optB86b-vdW predicts that Ta2MnSe4 (C2/m) (spins up-up-down) has a net magnetization of 0.2 μB/atom. SOGGA11 predicts that SrRuNi3O8 (R-3m) has a net magnetization of 0.3 μB/atom.